Simulation summary

α-quartz SiO2 (P3_221, #154), N_O–H_i pair, C1 geometry, q = +1; r2SCAN; distance H···O (to the nearest acceptor that the defect's H faces) 2.326 Å; bond length N-H (at the defect) 1.031 Å; net spin moment 1 μB